{"compound": "clean Mo(110) surface", "system": "reaction MoO2(acac)2 → C10H13MoO6* + H* (by C-H scission; MoO2(acac)2 = bis(acetylacetonato)dioxomolybdenum) at a full inhibitor layer of acetylacetone (enol) (bound by Hacac → C5H7O2* + ½ H2; 3.3 per nm²), simulation cell cross-section 1.54 nm²", "method": "r2SCAN+rVV10", "remark": "an unconfirmed saddle", "Bader net atomic charge of the reacting Mo at the saddle point [e]": 0.23, "Bader net atomic charge of the reacting C at the saddle point [e]": -0.12, "Bader net atomic charge of the reacting H at the saddle point [e]": -0.23}